Calculated properties

r²SCAN predicts that HfOF2 (space group P4/mmm) has a volume of 17.0 Å³/atom.